Calculated properties

Crystal & Symmetry & System & Theory & Result & observed \\
\hline
hexagonal FeGe & P6/mmm & -3% uniaxial strain along [0001] & DFT (r2SCAN) & mean transverse strain 0.448 % & - \\
TiWCo$_{2}$Si$_{4}$ & P2/m & - & mBEEF & net moment 0.15 μB/atom & - \\
Nb$_{2}$Pb & I4/mmm & - & DFT (LDA) & volume 18.9 Å³/atom & - \\
alpha-As & - & +4.5% strain applied along the [11$\bar{2}$0] axis & BLYP & calculated band gap 0.00 eV & unstrained As (amorphous): band gap 1.18 eV (300 K) \\